DFT results

Within DFT-LDA, a 5-layer stack of BN in Ab Bc Cb Ac Cb stacking (stacking notation starts at the bottom, capitals mark anions) (remark: not checked against measurements; the LDA lacks long-range dispersion) is found to have a binding energy per pair of adjacent layers of 10.21 meV/Å^2.
Within DFT-LDA, a stack of 3 WS2 monolayers arranged AbA, BcB, CaC from bottom to top (stacking notation starts at the bottom, capitals mark anions) (remark: not checked against measurements; the LDA lacks long-range dispersion) is found to have a binding energy per pair of adjacent layers of 12.13 meV/Å^2.
a 5-layer stack of MoS2 in AbA BcB CaC AcA CaC stacking (sites lettered from the bottom, anions in capitals) was studied in r²SCAN+rVV10 (remark: not checked against measurements), where its binding energy per pair of adjacent layers equals 22.25 meV/Å^2, its electrostatic potential of the top vacuum region relative to the bottom one equals -112.7 mV and its 2D sheet polarization normal to the plane (positive toward the top) equals -0.998 pC/m.
Within optB86b-vdW, a stack of α-In2Se3-type In2S3 (fourfold side up), α-In2Se3-type In2S3 (fourfold side up) and α-In2Se3-type In2S3 (fourfold side down) (bottom to top) in AcBbA BaCcB CaAbC stacking (sites lettered from the bottom, anions in capitals) (remark: not checked against measurements; rough, as the gap is nearly or fully closed) is found to have a binding energy per pair of adjacent layers of 19.30 meV/Å^2, an electrostatic potential of the top vacuum region relative to the bottom one of 1025.8 mV and a 2D sheet polarization normal to the plane (positive toward the top) of 9.083 pC/m.
a parallel-oriented WSe2 bilayer during a lateral shift of its top layer from AbA BcB to AbA CaC stacking (biaxial strain ε = -4%, site order: bottom to top, uppercase = anion) was studied in rev-vdW-DF2 (remark: not checked against measurements; sensitive to the choice of valence shells), where its Eb equals 23.03 meV/Å^2, its sliding energy barrier equals 13.59 meV per unit cell, its interlayer sliding barrier per unit area equals 1.564 meV/Å^2 and its τ_max for interlayer sliding equals 434 MPa.